{"formula": "GaAs(100)-(2×2), ending in As dimers with one H each", "case": "surface As atom (bonded to 2 Ga and As; 0.2 Å below the adsorbate-free surface's top heavy atom) beside reacted SiMe3(NMe2) (turned into C5H16NSi (with H from the slab, with no bond to the surface)), θ = 0.78 nm⁻²", "xc": "HSE06 ΔSCF on r2SCAN+rVV10 geometries", "remark": "its lab check passed, but had no case like this; other products may be lower", "binding energy offset of the arsenic 3d5/2 photoemission peak from the substrate's own peak [eV]": -0.23}
{"formula": "hydroxylated monoclinic HfO2(001), with 7.6 bridging OH per nm²", "case": "As atom (bonded to 3 H, and to Hf of the surface) of intact adsorbed AsH3, coverage 0.95 per nm²", "xc": "r2SCAN ΔSCF on r2SCAN+rVV10 geometries", "remark": "not checked against measurements", "As 3d5/2 CLS relative to As coordinated to 3 H in an isolated AsH3 molecule [eV]": -0.80, "As 3d5/2 CLS in the initial-state approximation, relative to As bonded to 3 H in an isolated AsH3 molecule [eV]": 0.73, "electronic relaxation part of the arsenic 3d5/2 XPS shift, referenced to As attached to 3 H in AsH3 vapour [eV]": -1.53}
{"formula": "bare In0.5Ga0.5As(110)", "case": "surface As atom (bonded to 2 Ga and In, and to Hf of the adsorbate; 0.5 Å below the adsorbate-free surface's top heavy atom) beside intact adsorbed HfCl4, coverage 0.69 per nm²", "xc": "PBEsol ΔSCF on r2SCAN+rVV10 geometries", "remark": "its lab check passed, but had no case like this; the alloy is an ordered stand-in", "binding energy offset of the arsenic 3d5/2 photoemission peak from the substrate's own peak [eV]": 0.20}
{"formula": "bare Pt(111)", "case": "As atom (bonded to 3 H, and to Pt of the surface) of intact adsorbed AsH3, coverage 0.94 per nm²", "xc": "PBEsol ΔSCF on r2SCAN+rVV10 geometries", "remark": "not checked against measurements; at best metastable, as a reacted form is lower", "shift in As 3d5/2 core ionisation energy (binding energy plus adsorbate-free surface work function) relative to arsenic attached to 3 H in AsH3 gas [eV]": -0.59}